When tetragonal Ni1 Ru1 Y2 (space group P4/mmm, tetragonal) is calculated with hybrid DFT (HSE06) (remark: doubtful), the Fermi velocity averaged over the Fermi surface is 5.403 10⁵ m/s.